Simulation summary

r2SCAN predicts that an O atom (bonded to 2 Ga and 1 Zn; 2.55 Å from the defect) at an O vacancy holding one H (charge +1; as H on metal; the missing O was bonded to 2 In, 1 Ga and 1 Zn; nearest metals In at 2.1 Å, In at 2.2 Å, Ga at 2.2 Å, Zn at 2.6 Å and Zn at 3.6 Å) in amorphous indium gallium zinc oxide with an atomic ratio of In:Ga:Zn = 1:3:2 (remark: not checked against measurements; a learned potential made the glass; without the cell's charged background, about 0.2 eV higher per unit of positive charge; with the core hole its sign may differ) has an initial-state O 1s binding-energy shift (relative to its element's mean in the defect-free film) of 0.13 eV and an initial-state O 1s binding-energy shift (relative to the same atom without the defect) of 0.45 eV.